First-principles data

When a C3≡Si• dangling bond near the SiO₂/4H-SiC(1-100) interface (0.3 Å on the 4H-SiC side of interface 1) is calculated with HSE06 (remark: one site in one model; shallow levels aren't counted), the thermodynamically stable charge state with E_F at the 4H-SiC valence band maximum is 1 e and the stable charge state at the CBM of 4H-SiC is -1 e.